{"formula": "CaBiS2Br", "sg": "C2/m, monoclinic", "xc": "DFT (PBEsol)", "average volume per atom [A^3/atom]": 26.5}